Calculated properties

According to r2SCAN+rVV10 shifted to the HSE06 gap, C2H5IN6PbS in P21/c has an onset of direct absorption at 1 per μm of 3.90 eV, a calculated onset above band gap of 0.02 eV, an onset of direct absorption at 10 per μm of 4.10 eV, a direct absorption at 589 nm of 0.00 per μm and an efficiency of an ideal solar cell 0.5 μm thick by direct absorption of 0.1 %.
According to r2SCAN, LaGd3V4O16 in C222 has a mean Bader basin volume (La) of 17.4 Å³, a mean Bader basin volume (Gd) of 14.1 Å³, a mean Bader basin volume (V) of 7.5 Å³ and a mean Bader basin volume (O) of 15.6 Å³.
At the r2SCAN+rVV10 level, La4GeS3 in R-3m shows a calculated band gap of 0.00 eV.
At the r2SCAN level, NiPd3Pt4 intermetallic in C2/m shows a sizes of spin moments (with spin-orbit coupling, Ni) of 1.13 μB, a sizes of spin moments (with spin-orbit coupling, Pd) of 0.15 μB, a sizes of spin moments (with spin-orbit coupling, Pt) of 0.22 μB and a net spin moment (with spin-orbit coupling) of 2.32 μB per formula unit.